O(ads) on the Cu (111) facet, the most weakly bound atom of an adsorbed layer of 9.9 O atoms/nm² (5 per cell), with the others left on the surface, most stable site by rev-vdW-DF2 (remark: the layer reconstructs the surface, and other reconstructions may be lower; metastable, as a structure with a displaced host atom lies over 1 eV lower) → O height above the topmost atoms of the clean surface 1.07 Å, nearest-neighbor O–Cu distance 1.83 Å, distance from O to its nearest O neighbor in the adlayer 2.54 Å, q_Bader(O) -0.84 e
the transition state for diffusion of O into the Al/Rh-terminated RhAl(110) surface, 1.3 O atoms/nm², between its most stable site on the surface and that up to 2.15 Å deep by rev-vdW-DF2 → O height above the topmost atoms of the clean surface -1.33 Å, nearest-neighbor O–Al distance 1.84 Å, nearest-neighbor O–Rh distance 2.06 Å, q_Bader(O) -1.44 e
transition state for O diffusion into Al-terminated NiAl(100), the most weakly bound atom of an adsorbed layer of 10.6 O atoms/nm² (7 per cell), with the others left on the surface, between its most stable site on the surface and that up to 2.15 Å deep by rev-vdW-DF2 (remark: the layer reconstructs the surface, and other reconstructions may be lower; a whole plane shifted sideways, so it may depend on the slab's size; the saddle leads to a state with a displaced host atom) → O height above the topmost atoms of the clean surface 0.41 Å, nearest-neighbor O–Al distance 1.80 Å, nearest-neighbor O–Ni distance 2.20 Å, distance from O to its nearest O neighbor in the adlayer 2.46 Å, q_Bader(O) -1.65 e
O adsorbed on Co/Si-terminated CoSi(100), the most weakly bound atom of an adsorbed layer of 10.3 O atoms/nm² (8 per cell), with the others left on the surface, most stable site by rev-vdW-DF2 (remark: metastable, as a structure with a displaced host atom lies lower) → O height above the topmost atoms of the clean surface 0.24 Å, nearest-neighbor O–Si distance 1.71 Å, nearest-neighbor O–Co distance 1.91 Å, distance from O to its nearest O neighbor in the adlayer 2.50 Å, q_Bader(O) -1.47 e